DFT results

When Rb2C2O4 (space group P21/c) is calculated with r2SCAN meta-GGA (remark: without LO-TO splitting), the highest-frequency Γ mode without LO–TO splitting is 1607 1/cm.